Computed values

With DFT (r2SCAN), we obtain for Al6As5Sb (C222) a calculated smallest direct gap of 1.549 eV. With LDA+SOC, we obtain for zinc-blende CdS (F-43m) (+2% uniaxial strain along [110], other dimensions held) a calculated smallest direct gap of 0.743 eV. When unstrained CdS (cubic, F-43m) is measured, the band gap is 2.5 eV (298 K). With rVV10, we obtain for BaBi2O4 (C2/m) (at p = 1.5 GPa) a calculated smallest direct gap of 2.260 eV. With hybrid DFT (HSE06), we obtain for NaRbSeO4 (I-4) a calculated smallest direct gap of 5.782 eV. With hybrid DFT (HSE06), we obtain for chalcopyrite AgGaS2 (I-42d) (uniaxial [001] strain of -0.75%) a calculated smallest direct gap of 2.244 eV, an energy relative to the unstrained cell of 0.130 meV/atom and a uniaxial stress, positive in tension of -0.257 GPa. In experiments on unstrained AgGaS2 (I-42d), the band gap is 2.73 eV (direct). With DFT (r2SCAN), we obtain for ZnTe (uniaxial [110] strain of +1.2%) a calculated smallest direct gap of 1.738 eV. In experiments on unstrained ZnTe (F-43m), the band gap is 2.26 eV (bulk). With B3PW91, we obtain for SrInGeH (P3m1) a calculated smallest direct gap of 1.503 eV. Calculations on Cu2Ga2Se3S (C2) (at p = 4 GPa) with hybrid DFT (HSE06) yield a calculated smallest direct gap of 1.795 eV. In experiments on CuGaS0.5Se1.5 (alloy, I-42d) at ambient pressure, the optical gap is 1.67 eV (absorption).